| formula | symmetry | case | method | remark | result |
|---|---|---|---|---|---|
| an extra H atom in amorphous W36Si14N50 | - | in one cell, at the highest saddle of the easiest endless path, with nearby atoms W 1.68, N 1.89, N 2.15 Å away | r2SCAN | a learned potential made the glass | Bader charge of H -0.25 e; rough partial volume of H 3.4 Å³; change in the cell's magnetic moment on adding H 0.07 μB; largest displacement of a host atom (one of N) 0.28 Å |
| amorphous indium gallium oxide with an atomic In:Ga ratio of 1:5 | - | H atom (of a hydroxyl; nearest O at 1.040 and 1.42 Å; its O has Ga at 1.87 Å (which has 5 O), In at 2.19 Å (6 O)) at interstitial H (charge +1; as a hydroxyl; nearest metals Ga at 2.3 Å, Ga at 2.5 Å, In at 2.5 Å, Ga at 2.6 Å and Ga at 3.0 Å) | r2SCAN | such values missed their lab check, which had only other elements; a learned potential made the glass | quadrupole coupling C_Q of ²H 0.117 MHz; field-gradient asymmetry η 0.08 |
| amorphous SiBCN containing 8 atomic percent hydrogen (modeled as Si<sub>28</sub>B<sub>24</sub>N<sub>54</sub>C<sub>8</sub>H<sub>10</sub>) | - | reaction B-C + HBr → B-Br + H-C of one molecule with one B-C bond, at one 1.61 Å bond picked for a low transition state and for a low product, with the attacked B bonded to 2 N and 1 C, and the leaving C to 4 B at angles of 109°, 111° and 118° to the bond | PBE0-D3(BJ) on r2SCAN+rVV10 geometries | not checked against measurements; the glass is a bond-switching model; this glass's gap and easiest reactions may be those of defects | energy of the molecule beside the bond before it reacts (relative to the free gas and the empty glass) -0.77 eV |
| dipolar dissociation (DD) channel e⁻ + WF<sub>4</sub>Cl<sub>2</sub> → Cl⁻ + [WF<sub>4</sub>Cl]⁺ + e⁻ (gas phase) | - | - | CCSD(T)//ωB97X-D3(BJ) | not checked against measurements; some of this molecule's thresholds have a large triples correction | thermochemical threshold energy at 0 K 8.25 eV |
| clean (110) face of GeO<sub>2</sub> in the tetragonal rutile structure | - | etch step COF2(g) → COF (on 1 O) + F (on 1 Ge) (COF2 breaking its C-F bond), 1.07 nm² cell | RPBE//r2SCAN+rVV10 | not checked against measurements; sensitive to the slab's thickness | adsorption energy before reaction (negative if bound) 0.14 eV; reaction energy (from the separated reactants to the product) -0.54 eV |
| uncovered amorphous HfO<sub>2</sub> surface | - | etch step NF3(g) → 2 F (each on 1 Hf) + NF (on 1 O), with the surface's Hf-O parted (NF3 breaking its N-F bond), 1.19 nm² cell | transition-state theory on HSE06-D3(BJ)//r2SCAN+rVV10 | not checked against measurements; one patch of a glass that a learned potential made | log10 of the rate of crossing the barrier in s⁻¹ (from the gas at 1 Torr, per free site, 25 °C) 2.6; log10 of the rate of crossing the barrier in s⁻¹ (from the gas at 1 Torr, per free site, 250 °C) 2.2; log10 of the rate of crossing the barrier in s⁻¹ (from the gas at 1 Torr, per free site, 600 °C) 2.1; log10 of the rate constant of crossing the barrier in s⁻¹ (from the adsorbed state, 25 °C) 6.8; log10 of the rate constant of crossing the barrier in s⁻¹ (from the adsorbed state, 250 °C) 9.3; log10 of the rate constant of crossing the barrier in s⁻¹ (from the adsorbed state, 600 °C) 10.6 |
| Ga-site vacancy close to the SiO<sub>2</sub>/GaN(1-100) interface | - | 6.2 Å into the GaN from interface 2, at a site bonded to 4 N | HSE06 | one site in one model; this method missed its lab check | isotropic N-14 hyperfine coupling of the atom with the most spin (charge state 0) 13.2 MHz |
| gaseous SnCl3(NC4H8) | - | name: trichloro(pyrrolidino)tin | G0W0@ωB97X-D3(BJ)//ωB97X-D3(BJ) | not checked against measurements | binding energy of occupied level 20 (counted from the highest, with levels of like energy grouped) 24.9 eV; binding energy of occupied level 21 (counted from the highest, with levels of like energy grouped) 25.6 eV; binding energy of occupied level 22 (counted from the highest, with levels of like energy grouped) 28.5 eV |
| bare w-ZnO(10-10) | - | ordered monolayer of the carboxylic acid C13H23F3O2 (R-COOH → RCOO* + H*, R = 12,12,12-trifluorododecyl, H* on a surface anion), 3.98 molecules per nm², 2 per cell | optB88-vdW on rev-vdW-DF2 geometries | not checked against measurements | reaction energy per molecule (from the uncoated surface and the gas, negative if favourable) -3.55 eV |
| extra La atom in borosilicate glass with four B to 15 Si | - | mean over cells' lowest sites | DD-PBE0 on r2SCAN geometries | not checked against measurements; the glass is a bond-switching model; charge or spin leaves the guest in some cells | transition level above valence band (+1/0) 7.67 eV |
| second transition state in the aqueous cleavage of the Si-Si bond of SiH3-SiH3 (a cluster model of silicon) by HF2⁻ | - | no further explicit waters, etchant at 1 mol/L, associative path; at this point: Si-Si breaks and H transfer | B3LYP-D4/C-PCM | - | Si-Si distance (bond to the leaving group) 2.604 Å; magnitude of the imaginary frequency 235 cm-1 |
| gaseous WCl5(OtBu)⁺ | - | doublet, cation of: (tert-butoxo)pentachlorotungsten | ωB97X-D3(BJ) | the ion is at best metastable | zero-point energy 3.636 eV |
| amorphous In-Zn oxide (In:Zn = 5:1) | - | In atom (bonded to 6 O at 2.13 to 2.43 Å), defect-free, quenched sample 7 | r2SCAN with semicore states | such values missed their lab check, which had only other elements; a learned potential made the glass | quadrupole coupling C_Q of ¹¹⁵In 208 MHz |
| vanadium trialuminide (VAl<sub>3</sub>) | I4/mmm | cleavage along the (101) plane, D022 structure, cut between atomic planes 0.85 Å apart, with Al outermost on both sides | r2SCAN | not checked against measurements; r2SCAN probably overstates the clean faces' magnetism | relaxed work of separation (both faces together, in the 1×1 cell) 4.22 J/m²; rigid work of separation (both faces together, unrelaxed) 4.29 J/m²; peak traction (in rigid separation) 27.5 GPa; opening at the peak traction 0.6 Å; rigid work of separation per broken bond 0.45 eV |
| InAl<sub>3</sub>P<sub>4</sub> | P-43m | Ru<sub>In</sub> center, an ordered alloy, in the growth that favours it most, with chemical potentials relative to the elements of -0.72 eV for Ru and -0.09 eV for In | r2SCAN with HSE06 band edges | an unsure finite-size correction; not checked against measurements | formation energy with Fermi level at valence band top (charge -3) 9.96 eV |
| gaseous SiCl(NHMe) | - | name: chloro(methylamido)silicon | binary-encounter-Bethe (BEB) theory on G0W0 levels//ωB97X-D3(BJ) | this method missed its lab check | peak total electron-impact ionization cross section 12.5 Å² |
| transition state of the gas-phase ligand exchange Ni(CH2CHCH2)Cp + SiH(CH3)3 → NiHCp + Si(CH2CHCH2)(CH3)3 | - | singlet path | ωB97X-D3(BJ) | - | magnitude of the imaginary frequency 135 cm-1; Ni-Si distance (additional bond between the two reactants) 2.41 Å; Ni-Si Mayer bond order (additional bond between the two reactants) 0.41; total Hirshfeld charge on the first reactant's atoms 0.00 e |
| the aqueous oxidation of the Si-Si bond of SiH(OSiH3)(SiH3)-SiH3 (a cluster model of silicon's native oxide) by peracetic acid with HF | - | 3 further explicit waters, etchant at 1 mol/L, its parts already together, multistep oxidation | r2SCAN-D4/SMD//B3LYP-D4 | this method missed its lab check; the change with temperature is unreliable | log10 of the Eyring rate per bond in s⁻¹ (80 °C, 1 mol/L of preassociated etchant) 0.4 |
| ruthenium aluminide (RuAl) | Pm-3m | beryllium diffusing by the vacancy mechanism, on Al's site, paired with a vacancy of Al, rich limits set by the pure elements or spontaneous vacancies, ignoring other compounds | optB86b-vdW on r2SCAN geometries | the same calculation in r2SCAN missed its lab check; an upper bound; the vacancy wasn't relaxed in its final electronic state; diffusion in real samples may be far faster | activation energy of diffusion with equilibrium vacancies (Ru-rich) 5.29 eV; activation energy of diffusion with equilibrium vacancies (Al-rich) 6.54 eV |
| cubic diamond (carbon) | - | nearest-neighbor Mg<sub>C</sub>–Si<sub>C</sub> pair, charge -1, spin 1/2, about Cs symmetry, nucleus: Mg with 9 C at 1.80 to 2.22 Å and 1 Si at 2.22 Å, part of the defect, 1.8 Å from the atom with the most spin | HSE06 | the isotropic part lacks core polarization | principal ²⁵Mg hyperfine value (smallest in size) 0.61 MHz; principal ²⁵Mg hyperfine value (middle in size) 6.77 MHz; principal ²⁵Mg hyperfine value (largest in size) 7.46 MHz |
| the reaction CF2C(O)CHC(CF)O* → CC(O)CHC(CF2)O* + F* on Al/Cu-terminated η2-CuAl(001) (axes b < c < a) | - | - | optB88-vdW//rev-vdW-DF2 | the same calculation in rev-vdW-DF2 missed its lab check | activation barrier from the adsorbed reactant 0.42 eV |
| (10-14) surface of CoCl<sub>2</sub> with one extra CoCl<sub>2</sub> unit | - | ligand transfer Cl* + HCOOH → HCOO* + HCl, which hands HCOO to the added Co atom (originally bonded to 4 Cl), 1.49 nm² cell | HSE06-D3(BJ)//r2SCAN+rVV10 | r2SCAN+rVV10 missed its lab check on barriers; a lower path may exist; the saddle may be that of another motion | activation barrier (from the adsorbed state) 1.13 eV; transition-state energy (relative to the separated reactants) -0.13 eV; reverse barrier (from an intermediate) 0.47 eV; overall barrier (largest rise from any state to a later one, desorption included) 1.37 eV |
| B-niobium(V) oxide | - | Bi<sub>Nb</sub> center | r2SCAN with HSE06 band edges | a further charge may be stable | highest stable charge 1 e; lowest stable charge -2 e |
| dimerized Si(100) (2×1) with a single H chemisorbed on every dimer atom | - | one impact of a neutral 25 eV Kr atom, incident along the normal, on a line that passes 1.92 Å from Si 1.2 Å below the top and 0.14 Å from Si 2.5 Å below the top, slab at 0 K, depths below the host's highest atom, negative above it | r2SCAN molecular dynamics | one trajectory, not a mean | kinetic energy of the slab (at 1.3 fs) 0.00 eV; kinetic energy of the slab (at 9.8 fs) 0.00 eV; kinetic energy of the slab (at 18.4 fs) 0.01 eV; kinetic energy of the slab (at 27.1 fs) 0.02 eV; kinetic energy of the slab (at 35.9 fs) 0.09 eV; kinetic energy of the slab (at 45.4 fs) 0.80 eV |